Simulation summary

titanium orthosilicate [I41md] was studied in DFT-PBE, where its CBM effective mass equals 1.98 mₑ.
PbGeTi2O6 [P4/mmm] (at 20 GPa) was studied in DFT (LDA) (remark: doubtful), where its CBM effective mass equals 0.57 mₑ.
Within rVV10, MgSn2ZnO4 [P4mm] is found to have a CBM effective mass of 0.36 mₑ.
Within rSCAN, magnesium titanate [C2/m] ((001) biaxial strain, ε_∥ = +3%, ε_⊥ = 0) is found to have a CBM effective mass of 4.94 mₑ.
Within DFT-r2SCAN, a 2D sheet of AlPN2 (under an in-plane biaxial strain of +0.8%) is found to have a CBM effective mass of 0.29 mₑ.
Within PBEsol+D3, Al2InN3 [P-3m1] (+2% biaxial strain in the (0001) plane) is found to have a CBM effective mass of 0.34 mₑ.
cubic Ca3PCl3 was studied in PBE+D3, where its CBM effective mass equals 0.44 mₑ.
Ga5PAs4 [Cm] was studied in DFT-PBEsol, where its CBM effective mass equals 0.04 mₑ.
Within DFT-PBE, TiRuO3 [R3c] is found to have a CBM effective mass of 1.31 mₑ.
Ge4SSe2Te [Pm] was studied in r2SCAN+rVV10 (remark: doubtful), where its CBM effective mass equals 0.29 mₑ.
CaBi2SnO6 [R-3] ((0001) in-plane biaxial strain of -1.5%) was studied in PBE+D3(BJ), where its CBM effective mass equals 0.51 mₑ.
LaPbAlTiO6 [P42/mmc] was studied in DFT (LDA) (remark: doubtful), where its CBM effective mass equals 1.36 mₑ.
Within DFT-PBEsol, SnSi5C6 [Cm] (+2.4% biaxial strain in the (001) plane, other dimensions held) is found to have a CBM effective mass of 0.30 mₑ.
Within DFT-PBE, HfTi3O8 [Cm] (-0.5% biaxial strain in the (100) plane) (remark: doubtful) is found to have a CBM effective mass of 2.35 mₑ.
Within r2SCAN+D3(BJ), WMoS2Te2 [Cm] (+1.5% biaxial strain in the (100) plane, other dimensions held) is found to have a CBM effective mass of 0.55 mₑ.
Within rev-vdW-DF2, WMo3Te8 [Pmm2] ((010) biaxial strain, ε_∥ = +1.6%, ε_⊥ = 0) (remark: doubtful) is found to have a CBM effective mass of 0.56 mₑ.
A 2D sheet of SnSSe (under an in-plane biaxial strain of -1.6%) was studied in DFT-PBEsol, where its CBM effective mass equals 0.32 mₑ.
HfSi3C4 [P3m1] (6 GPa) was studied in DFT-PBE, where its CBM effective mass equals 0.44 mₑ.
KFeHf2O6 [Amm2] was studied in DFT-r2SCAN (remark: not the ground state), where its CBM effective mass equals 5.33 mₑ.
ZrTiO4 [P-4m2] (at 4 GPa) was studied in DFT-PBEsol (remark: doubtful), where its CBM effective mass equals 1.02 mₑ.
Within GFN1-xTB (tight binding), AgCuBr2 [P3m1] is found to have a CBM effective mass of 0.51 mₑ.
Within DFT-PBEsol, Ti2Sn3O10 [P42/mnm] is found to have a CBM effective mass of 0.85 mₑ.
Within vdW-DF-C09, Tl2PbSnIBr5 [Pmmm] is found to have a CBM effective mass of 0.12 mₑ.
YSc3AlInN6 [Pmm2] (under uniaxial strain of -1.6% in the [100] direction) was studied in DFT-PBEsol, where its CBM effective mass equals 0.35 mₑ.